[r²SCAN+rVV10] AgMgGaSe3 in C2221: shear modulus = 17 GPa, Young's modulus (Y) = 47 GPa
[r2SCAN] CdInAlSe4 in I-4, #82: shear modulus = 17 GPa, Young's modulus (Y) = 44 GPa